Simulation summary

Q: What does r2SCAN+rVV10 give for Mn3FeTe4 (I-42m)?
A: The enthalpy of formation is -0.41 eV/atom.

Task: estimate the r²SCAN result for Gd2Os2O11 (I4/mmm).
Answer: enthalpy of formation -1.73 eV/atom

Task: estimate the r2SCAN+U result for NaMn2O4 (C2/m).
Answer: enthalpy of formation -1.85 eV/atom

Q: What does r²SCAN give for vanadium monoxide (VO) (P6_3/mmc)?
A: The enthalpy of formation is -1.88 eV/atom.
As measured, VO (face-centred cubic, Fm-3m) has a formation enthalpy of -431.8 kJ/mol (298 K).

Task: estimate the r2SCAN+rVV10 result for CaAuBi (P6_3mc).
Answer: enthalpy of formation -0.76 eV/atom

Task: estimate the r2SCAN+U result for Rb7V2I5Br6 (C2/m).
Answer: enthalpy of formation -1.59 eV/atom

Q: What does r²SCAN give for Co5Pd (R32)?
A: The enthalpy of formation is 0.07 eV/atom.

Q: What does r²SCAN give for lithium disilicate (Li2Si2O5) (Aea2)?
A: The enthalpy of formation is -2.83 eV/atom.
In experiments on Li2Si2O5 (phase not stated), the formation enthalpy is -2560.9 kJ/mol (single crystal, 298.15 K, solution calorimetry).

Task: estimate the r2SCAN+U+rVV10 result for KMnCl3 (Imma).
Answer: enthalpy of formation -1.91 eV/atom
As measured, KMnCl3 (phase not stated) has a formation enthalpy of -223.4 kcal/mol (298 K, solution calorimetry).

Task: estimate the r²SCAN result for Ca3IrO6 (P2_1/c).
Answer: enthalpy of formation -2.36 eV/atom

Q: What does HSE06 give for CsGaO2 (Fd-3m)?
A: The enthalpy of formation is -1.80 eV/atom.

Q: What does r2SCAN+rVV10 give for Rb2K2NiH4 (I4/mmm)?
A: The enthalpy of formation is -0.13 eV/atom.